According to PET-MAD-S 1.6 (machine-learned potential), monoclinic lithium calcium bromide (Li2CaBr4) (space group C2/m) has an atomic volume of 28.6 Å3/atom.
According to GGA-PBEsol, tetragonal AgIn2AsSe2 (space group I-4m2) has an atomic volume of 27.7 Å3/atom.
At the vdW-DF-cx level, orthorhombic rubidium sodium cadmium selenide (RbNaCdSe2) (space group Cccm) shows an atomic volume of 30.0 Å3/atom.
At the r2SCAN+D3(BJ) level, monoclinic tantalum titanium platinum selenide (Ta2TiPt2Se10) (space group Cm) shows an atomic volume of 22.0 Å3/atom.
At the r²SCAN level, tetragonal gold gallium telluride (AuGaTe2) (space group I-42d) shows an atomic volume of 30.0 Å3/atom.
According to HSE06+D3(BJ), monoclinic hafnium tantalum telluride (Hf2TaTe6) (space group C2/m) has an atomic volume of 27.3 Å3/atom.
According to GGA-PBEsol, monoclinic intermetallic La3Ni4In2 (space group C2/m) has an atomic volume of 20.7 Å3/atom.
According to MS1, triclinic SnGeTeS3 (space group P1) has an atomic volume of 30.9 Å3/atom.